Simulation summary

Q: What does r2SCAN+U give for monoclinic RbNp₂F₈ (rubidium neptunium fluoride) (C2/m)?
A: The average partial charge on rubidium by Bader partitioning is 0.92 e, the average partial charge on neptunium by Bader partitioning is 2.65 e and the average partial charge on fluorine by Bader partitioning is -0.78 e.

Q: What does DFT-r2SCAN give for tetragonal intermetallic ZrNb₄Mo₅ (P4/mmm)?
A: The bulk modulus K is 205 GPa.